{"formula": "SrMgZn2F8(0 1 0) surface", "sg": "Cmmm, No. 65", "case": "7.0 Å film", "xc": "PBEsol", "electron affinity [eV]": 3.30}
{"formula": "HfCoAl2", "sg": "P4/mmm", "case": "Zr substituting for Hf, 1 in 8", "xc": "HSE12s", "remark": "doubtful", "spin polarisation of the electronic states near the Fermi level [%]": -9.93, "total magnetization of the cell [Bohr magnetons]": 14.65}
{"formula": "chalcopyrite-type CuPN2", "case": "iron-for-copper substitution, 1 in 8", "xc": "r2SCAN", "lattice constant a [Å]": 4.463, "lattice parameter c [Å]": 7.701, "average bond length at the dopant site (4 nearest neighbors) [Å]": 2.098, "ΔV_atom/V_atom [%]": 0.227}
{"formula": "AgSbS2(0 1 0) surface", "sg": "Pnma, No. 62", "case": "9.6 Å film", "xc": "PET-OMat-S (machine-learned potential)", "surface energy σ [J/m²]": 0.16}
{"formula": "HfTi3MoIr3", "sg": "C2/c, No. 15", "xc": "PBEsol", "average volume per atom [Å3/atom]": 15.3}
{"formula": "Ca2Y4HfTiP8", "sg": "C2/m, No. 12", "xc": "r2SCAN", "ρ_calc [g cm⁻³]": 4.411, "average nearest-neighbour interatomic distance [Å]": 2.710, "lattice constant a [Å]": 13.49, "lattice constant b [Å]": 7.839, "lattice parameter c [Å]": 7.895, "conventional unit cell angle β [°]": 124.9}
{"formula": "Y2ScGe2(1 0 1) surface", "sg": "P4/mbm, No. 127", "case": "9.1 Å film", "xc": "vdW-DF3-opt1", "work function [eV]": 3.46}
{"formula": "CrMnNi4", "sg": "Amm2, No. 38", "xc": "MEAM (force field)", "average volume per atom [Å3/atom]": 11.4}
{"formula": "rock salt SrPo(0 0 1) surface", "case": "10.1 Å film", "xc": "rev-vdW-DF2", "electron affinity [eV]": 2.85}
{"formula": "Pt2NiAl3", "sg": "R3m, No. 160", "case": "gallium-for-aluminum substitution (site 1 of 3), 1 in 12", "xc": "HISS", "density of states N(E) averaged over approximately E_F ± 0.4 eV [states/eV per atom]": 0.331}
{"formula": "theta-Al2O3(1 0 0) surface", "case": "17.2 Å film", "xc": "r2SCAN", "surface energy σ [J/m²]": 0.81, "experiment": "Al2O3 (phase not stated): mean surface energy 0.905 J/m² (polycrystal)"}
{"formula": "Ta2WAl(1 1 0) surface", "sg": "P4/mmm, No. 123", "case": "4.7 Å film", "xc": "PBEsol", "work function [eV]": 4.94}